1. Ta2RhPt (P4/mmm, tetragonal): r2SCAN N_5d(EF) of Ta in states/(eV·Ta atom) 0.82, N_4d(EF) of Rh in states/(eV·Rh atom) 0.33, N_5d(EF) of Pt in states/(eV·Pt atom) 0.19